First-principles data

FeTiTe (space group F-43m) was studied in r2SCAN, Reuss's bound at 300 K, where its r2SCAN Reuss-averaged bulk modulus at 300 K equals 151.7 GPa.
Within strained cells' stresses (r2SCAN), Li$_2$MgGeO$_4$ (lithium magnesium germanate) (space group Pc, #7) is found to have a longitudinal elastic modulus (AMSET input) of 147 GPa.
Zn$_2$W$_3$O$_8$ (space group P6$_3$mc, #186) was studied in r2SCAN+U, where its net magnetic moment μ equals 0.00 μB/atom.
LiGe$_2$N$_3$ (space group Cmc2$_1$, #36) was studied in HSE06 with spin-orbit coupling, where its HSE06 lowest direct band gap minus fundamental band gap, both including spin–orbit coupling equals 0.00 eV, its overall proportion of VBM spin polarization along one axis from HSE06 equals 93 %, its HSE06 VBM valley splitting equals 0.000 meV, its Rashba contribution to the spin texture at the conduction band edge (HSE06) equals 0.00 % and its HSE06 Rashba fraction of the VBM spin texture equals 75 %.
Within r2SCAN+rVV10, YAgTe2 (space group P-421m) (remark: without LO-TO splitting) is found to have a highest phonon wavenumber at q = 0 (without LO–TO splitting) of 165 cm⁻¹.
Within HSE06, Sr$_2$La$_2$O$_5$ (space group Cmcm, #63) (remark: without LO-TO splitting) is found to have a highest phonon wavenumber at q = 0 (without LO–TO splitting) of 518 cm⁻¹.
LiRa3Ti5Ta3O21 (space group Cmc21) was studied in r2SCAN, where its compression modulus equals 158 GPa.
RuTeSe (space group P213) was studied in r2SCAN+rVV10, where its ΔH$_f$ equals -0.47 eV per atom.
Al$_8$BiP$_7$ (space group F$\bar{4}$3m, #216) was studied in r2SCAN, where its BTE-calculated LTC along the a axis at 300 K using r2SCAN equals 33.14 W/mK, its b-axis lattice thermal conductivity at 300 K from the Boltzmann transport equation with r2SCAN equals 33.14 W/mK, its κ$_{ph}$ ∥ c (300 K, BTE, r2SCAN) equals 33.14 W/mK, its phonon mean free path at 50% cumulative lattice thermal conductivity at 300 K (BTE, r2SCAN) equals 96.9 nm, its direction-averaged phonon thermal conductivity of the isotopically pure crystal at 300 K from the Boltzmann transport equation with r2SCAN equals 33.14 W/mK and its four-phonon (4ph) share of scattering among the phonons responsible for heat transport at 300 K from the Peierls–Boltzmann equation in r2SCAN equals 6.9 %.
a (010)-oriented MgSiAsP surface (space group Cc, #9) was studied in r2SCAN, where its surface energy per unit area equals 0.81 J m-2.
Within r2SCAN+U, Ni$_3$SeO$_6$ (space group R3, #146) is found to have a ρ of 5.98 g/cm^3 and an E$_{hull}$ (compound itself excluded from the hull) of 48 meV per atom.
Gd$_2$W$_3$O$_{12}$ (gadolinium tungstate) (space group Pbcn, #60) was studied in r2SCAN, where its calculated band gap equals 5.10 eV.